- bare W(110) vs. amorphous Si3N4, NH2 and NH densities 4.3 and 4.3 nm⁻², initial uptake of bis(ethylbenzene)molybdenum after the inhibitor bis(dimethylamino)dimethylsilane (100 Pa; a full layer wherever it stays), precursor at 10 Pa: transition-state theory on r2SCAN+rVV10 (no better than guessing on published processes) (remark: this method missed its lab check on sticking probabilities; first steps on ideal surfaces, not a film's selectivity; one patch of a glass that a learned potential made; the slab has a lower form; this approach missed its lab check on selectivity; uptake on Si3N4 is rough; uptake on W(110) is rough) decadic logarithm of the uptake rate ratio r(W(110))/r(Si3N4) at 150 °C 8.3, decadic logarithm of the uptake rate ratio r(W(110))/r(Si3N4) at 250 °C 6.8, decadic logarithm of the uptake rate ratio r(W(110))/r(Si3N4) at 350 °C 5.7